{"formula": "HfPt4S4Se6", "sg": "Cm", "xc": "r²SCAN+D3(BJ)", "heat of formation [eV/atom]": -0.7}
{"formula": "In₃Al₂BAs₆", "sg": "Cm", "xc": "DFT-r2SCAN", "heat of formation [eV/atom]": -0.3}
{"formula": "Cs₂AgNbS₄", "sg": "Fddd", "xc": "PET-MAD-S 1.6+D3(BJ) (machine-learned potential)", "heat of formation [eV/atom]": -1.3}
{"formula": "Sn₃CdS₄", "sg": "Pm-3m", "xc": "PET-MAD-S 1.6 (machine-learned potential)", "heat of formation [eV/atom]": -0.5}